Ga$_2$Mn$_6$ScGe$_4$ [P$\bar{6}$m2] was studied in r2SCAN meta-GGA, where its compression modulus equals 90 GPa.

RhSbS$_3$ [Pnma] was studied in r2SCAN meta-GGA, where its compression modulus equals 54 GPa.

Pt$_3$MnCa$_2$Ge$_4$ [P$\bar{4}$m2] was studied in r2SCAN meta-GGA, where its compression modulus equals 106 GPa.

Al$_3$AgMg [P2$_1$/m] was studied in r2SCAN meta-GGA, where its compression modulus equals 73 GPa.